Calculated properties

trigonal MgZn3O4 [P3m1], uniaxial strain ε = +1% along [0001] by DFT (PBEsol) (remark: doubtful: the differences between the cells may be largely numerical noise or rounding) → hole effective mass mh* harmonically averaged over directions 0.617 m_e
rhombohedral C3Si2 [R3m] by revPBE → hole effective mass mh* harmonically averaged over directions 0.631 m_e
hexagonal HfSiO4 (hafnium silicate) [P-6m2], -4.5% (0001) biaxial strain by AM05 → hole effective mass mh* harmonically averaged over directions 1.754 m_e
GaB2AsSb2 [Imm2] by WC → hole effective mass mh* harmonically averaged over directions 0.163 m_e
ScGe2SbSe5 [P3m1] by GLLB-SC → hole effective mass mh* harmonically averaged over directions 0.443 m_e
monoclinic SnGe2N4 [Pm], uniaxial strain ε = -2.25% along [100] by DFT (PBE) (remark: doubtful) → hole effective mass mh* harmonically averaged over directions 2.358 m_e
tetragonal KGe2Br5 [I4/mcm] by r2SCAN meta-GGA → hole effective mass mh* harmonically averaged over directions 2.098 m_e
orthorhombic GaB3N2P2 [Pmm2] by rVV10 → hole effective mass mh* harmonically averaged over directions 0.417 m_e